Simulation summary

transition-state theory on r²SCAN+rVV10 with PBEsol's prefactor run on lone aluminum adatom at a B step on Al(111) whose edge has cobalt in every second site (remark: this method missed its lab check on barriers; the adatom is metastable, as it's lower once it enters or rearranges the surface; the slab's magnetism may be an artefact; the clean slab's structure differs between functionals; the added element's arrangement is assumed; only a scale, as the barrier is under 3 kT) finished: per-path rate constant for interlayer hopping down the step at 250 °C = 2.1e+11 s⁻¹, per-path rate constant for interlayer hopping down the step at 400 °C = 3.9e+11 s⁻¹